Simulation summary

compound & space group & case & method & remark & result \\
\hline
bixbyite indium oxide & Ia3̄, No. 206 & silver substitutional on indium, in its lowest form at each charge & HSE06 hybrid DFT & its two charges lie on unlike sites or axes; not checked against measurements & E(+/0) - E_VBM 0.82 eV; ∂(ε(+1/0) − E_VBM)/∂P 20 meV/GPa; pressure coefficient of E_C − ε(+1/0) 17 meV/GPa \\
the reaction TiCl4* → TiCl3* + Cl* on Si-terminated C54-TiSi2(111) precovered with 5.9 I per nm² & - & 1.36 nm² cell & harmonic transition-state theory on RPBE//rev-vdW-DF2 & the layer has a lower arrangement that the search missed; any barrier to entering the layer is left out; only an estimate, as no saddle converged; may be too fast, as any rise to the separated fragments isn't counted & log10 of the unblocked reaction probability per gas-surface encounter at 300 °C (no blocking by the layer) -14.5 \\
dimer-reconstructed Ge(100)-(2×1) surface, each dimer atom capped by one H, after uptake of 1.6 HF nm⁻² & - & reaction HF(g) → HF(surface, split or whole), 1.28 nm² cell & RPBE//r2SCAN+rVV10 & r2SCAN+rVV10 missed its lab check on metals; a rebuilt layer, which a real surface needn't reach & mean differential reaction energy over the range from zero to this coverage -0.12 eV; ΔE_r averaged over the coverage interval starting at 0.8 nm⁻² and ending at this coverage -0.22 eV \\
amorphous In-Zn oxide (In:Zn = 5:1) & - & O atom (neighbours In at 2.10 Å (which has 5 O), In at 2.13 Å (6 O), Zn at 2.14 Å (5 O), In at 2.18 Å (5 O)), defect-free, quenched sample 7, 1 eV broadening, energy scale calibrated to ZnO's measured peak & r2SCAN with a full core hole & such values missed their lab check; a learned potential made the glass & onset energy of the oxygen K-edge NEXAFS spectrum at the 0.25 Mb level 531.52 eV; centre of gravity of the oxygen K-edge X-ray absorption spectrum over 528–548 eV 538.75 eV; energy of the 1st of 4 peaks in the oxygen K-edge X-ray absorption spectrum 532.9 eV; O K-edge XAS peak position (peak 2 of 4) 536.5 eV; energy position of peak 3 of 4 in the O K-edge absorption spectrum 539.7 eV; X-ray absorption peak energy E_p (O K edge, 4th of 4 peaks) 545.2 eV \\
V_N–H complex near the Al₂O₃/GaN(0001) interface & - & 6.2 Å into the GaN from interface 2, the N face, (000-1), of GaN against Al2O3 & HISS & one site in one model; a metastable level in HSE06; the same calculation in HSE06 missed its lab check & trap energy E_T − E_V for the +1/0 transition, with respect to the GaN valence band 2.41 eV \\
gas-phase oxidative addition IrCp + H2O → IrHCp(OH) & - & - & ωB97M-V//ωB97X-D3(BJ) & - & κ_Eckart (singlet path, highest TS, 100 °C) 1; κ_Eckart (singlet path, highest TS, 200 °C) 1; κ_Eckart (singlet path, highest TS, 300 °C) 1; κ_Eckart (singlet path, highest TS, 400 °C) 1 \\
alpha-alumina & R3̄c, No. 167 & iridium substitutional on aluminum, charge +2, spin 1, about C1 symmetry, nucleus: O with 3 Al at 1.88 to 2.04 Å and 1 Ir at 1.93 Å, 1.93 Å from the atom with the most spin & HSE06 hybrid DFT & - & ¹⁷O principal hyperfine coupling constant (smallest in magnitude) 4.46 MHz; intermediate-magnitude principal value of the ¹⁷O hyperfine tensor 5.54 MHz; ¹⁷O principal hyperfine coupling constant (largest in magnitude) -28.5 MHz; core-polarization contribution to the ¹⁷O isotropic hyperfine coupling constant 8.46 MHz \\
O vacancy near the amorphous HfO₂/amorphous In₃GaZn₂O₈ interface & - & 2.8 Å into the amorphous In3GaZn2O8 from interface 2, total charge +2, reaction: H in the O vacancy + H on a nearby anion → the vacancy + H2 & HSE06 hybrid DFT & one path at one site in one model; the vacancy has moved by the end; the reactants have a lower arrangement; not checked against measurements & energy change of the reaction (products minus reactants) 0.57 eV \\
the reaction Mo(HI)(NH)I* → Mo(NH)I* + HI* on Mo/N-terminated β-Mo2N(001) & - & - & rev-vdW-DF2 & this method puts whole depositions too far uphill; the program warned about an electronic state & reaction energy relative to isolated adsorbed species, without coadsorbate interactions -0.35 eV \\
B at the Σ5 (310)[001] symmetric tilt grain boundary in bcc W & - & 1.26 solute atoms per nm² & RPBE & the same calculation in r2SCAN missed its lab check & ΔE_seg of the lowest-energy segregation site vs. the most stable bulk W site (negative = favourable) -3.93 eV \\
isolated slab with 8 metal-atom layers built from bulk ferroelectric Pca21 HfO₂ in the (011) orientation & - & polar axis c, with 1 HCl taken up on each face per 37 Å² cell & LDA on r2SCAN+rVV10 geometries & not checked against measurements; includes the effect of the field from its faces' net charge; the bare film is only metastable; it may have no barrier to the lower form; only metastable & energy of adsorption on the initially bare film, per HCl (negative when energetically favoured) -2.526 eV \\
single C-for-S substitution in a freestanding 2H-MoS₂ monolayer strained in plane to ε_xx = ε_yy = +4% & - & - & r2SCAN+rVV10 & such values missed their lab check & E(0/-) - E_VBM 1.10 eV; E_CBM - E(0/-) -0.22 eV; vacuum-referenced (0/-1) charge transition level -4.80 eV \\
F transport along the Σ5 (001) twist grain boundary in fcc Ir & - & - & DFT (PBEsol) & the same calculation in r2SCAN missed its lab check & F_Ir–V_Ir pair migration barrier along [310] 1.77 eV; F_Ir–V_Ir pair migration barrier along [1̄30] 1.78 eV; interstitial F migration energy along [310] 1.43 eV; interstitial F migration energy along [1̄30] 1.74 eV \\
C dangling-bond site backed by three Si and substituted with B, near the Al₂O₃/4H-SiC(0001) interface & - & 1.1 Å into the 4H-SiC from interface 2, the C face, (000-1), of 4H-SiC against Al2O3 & r2SCAN meta-GGA & one site in one model; the same calculation in HSE06 missed its lab check & +1/0 CTL referenced to the 4H-SiC VBM 0.06 eV; 0/-1 CTL referenced to the 4H-SiC VBM 1.40 eV; -1/-2 CTL referenced to the 4H-SiC VBM 2.24 eV \\
SiH₂I₂(g) + Si(CH₃)₃(N(CH₃)₂)(g) → SiH₂IN(CH₃)₂(g) + SiI(CH₃)₃(g) & - & - & CCSD(T)//ωB97X-D3(BJ) & not checked against measurements & ΔH_r(T = 298 K) -36.6 kJ mol⁻¹ \\
CoSi2 & Fm-3m & fluorite-type structure, in shear on (110) along [001], other stresses relaxed & r2SCAN meta-GGA & the structure may change to another form before the highest stress; past the first instability in r2SCAN & true shear stress τ at γ = 14.9% 9.44 GPa; true shear stress τ at γ = 15.8% 9.43 GPa; true shear stress τ at γ = 16.6% 9.69 GPa; true shear stress τ at γ = 17.5% 10.4 GPa; true shear stress τ at γ = 21% 13.8 GPa; true shear stress τ at γ = 24.5% 17.0 GPa \\
trigonal Pd₂Al₃ & P3̄m1, No. 164 & O at a vacancy of Pd near Pd on Al's site, replacing one 2d Al atom & r2SCAN meta-GGA & - & off-site displacement of O relative to the nearest Pd site of the defect-free lattice 1.46 Å \\
loss of one H atom from adsorbed NH₃ to the Rh(111) surface, leaving NH₂* and H*, at a CO precoverage of 9.9 per nm² & - & 1.01 nm² cell & harmonic transition-state theory on optB88-vdW//rev-vdW-DF2 & the same calculation in rev-vdW-DF2 missed its lab check on clean surfaces' barriers & log₁₀ of the forward rate constant k_f (s⁻¹) at 200 °C -5.4; log₁₀ of the forward rate constant k_f (s⁻¹) at 300 °C -2.1; log₁₀ of the forward rate constant k_f (s⁻¹) at 400 °C 0.2; log₁₀(k_−1/s⁻¹), reverse step, per site with θ = 1 for each reacting adsorbate, T = 300 °C 6.2; log10 of the unblocked reaction probability per gas-surface encounter at 300 °C (no blocking by the layer) -6.1 \\
water attack facilitated by NH₃(aq) on the SiN_x model cluster Si(NH₂)₂(OH)-N(SiH₃)₂ with rupture of the Si–N bond & - & 3 further explicit waters, etchant at 1 mol/L, associative path & LC-ωPBE-D3(BJ)/SMD//B3LYP-D4 & this method missed its lab check & free energy of the pre-reaction complex with respect to the isolated reactants at 25 °C 19.1 kJ mol⁻¹; relative Gibbs free energy of TS1 (Si-O bond forming and 2 H transfers, 25 °C, separated reactants set to zero) 53.3 kJ mol⁻¹; free energy of the adduct intermediate relative to the isolated reactants at 25 °C 8.3 kJ mol⁻¹; ΔG of TS2 vs. separated reactants (Si–N cleavage, 25 °C) 77.3 kJ mol⁻¹; relative Gibbs energy of the post-reaction complex (25 °C, separated reactants as zero) -17.3 kJ mol⁻¹ \\
missing O atom with S added, near the boundary of amorphous HfO₂ on amorphous In₂O₃ & - & 0.6 Å into the amorphous In2O3 from interface 1 & HISS & one site in one model; a metastable level in HSE06; includes a wider rearrangement of the stack; its depth differs with its charge; the same calculation in HSE06 missed its lab check & (+1/0) charge transition level above the a-In₂O₃ VBM 1.47 eV \\
amorphous ternary oxide containing gallium and zinc in a mole ratio of 5 to 1 & - & 12 Zn atoms, defect-free, quenched sample 6 & LAK on r2SCAN geometries & such values missed their lab check; a learned potential made the glass & all-site mean magnitude of C_Q (eQV_zz/h) for ⁶⁷Zn 20.1 MHz; average absolute nuclear quadrupole coupling constant (C_Q) of ⁶⁷Zn for the 6 sites with 4-fold oxygen coordination 17.5 MHz; average absolute nuclear quadrupole coupling constant (C_Q) of ⁶⁷Zn for the 4 sites with 5-fold oxygen coordination 22.0 MHz \\
Ru/Si-terminated CsCl-type RuSi(110) precovered with 10.3 H per nm², with RuCl₂(CO)₃ adsorbed & - & 0.97 nm² cell & RPBE//rev-vdW-DF2 & the same calculation in rev-vdW-DF2 missed its lab check on clean surfaces & adsorption energy E_ads (negative = bound) -0.13 eV; adsorption energy difference from the bare surface (positive if weaker) 1.05 eV \\
beta-gallium oxide & - & oxygen vacancy adjacent to a calcium substitutional on gallium, charge +3, spin 1, on the Ga site with 4 O at a mean 1.84 Å and the O site with 3 Ga at a mean 1.91 Å, about C1 symmetry, nucleus: Ga with 6 O at 1.92 to 2.07 Å, 2.07 Å from the atom with the most spin, mean of 2 alike & HSE06 hybrid DFT & the isotropic part lacks core polarization & gallium-69 hyperfine parameter along the principal axis of weakest coupling -22.9 MHz; gallium-69 hyperfine parameter along the principal axis of second-strongest coupling -23.3 MHz; ⁶⁹Ga A-tensor eigenvalue of largest magnitude -23.7 MHz \\
amorphous ternary oxide containing gallium and zinc in a mole ratio of 1 to 5 & - & O atom (bonded to 1 Ga and 3 Zn; 3.62 Å from the defect) at an O vacancy with one H 2.3 Å away (charge -1; as H on metal; the missing O was bonded to 2 Ga and 1 Zn; the metals nearest to the vacant site are Ga at 1.6 Å, Ga at 1.8 Å, Zn at 2.5 Å, Zn at 2.9 Å and Zn at 3.3 Å) & r2SCAN meta-GGA & not checked against measurements; a learned potential made the glass; metals trap two of the electrons, and in HSE06 such forms are almost never as stable as charge +1; without the cell's charged background, about 0.2 eV higher per unit of positive charge; with the core hole its sign may differ & ΔE_B(O 1s, initial state) with respect to the pristine-film O average 0.31 eV; initial-state O 1s core-level shift (CLS) from the same atom's binding energy in the pristine structure 0.09 eV \\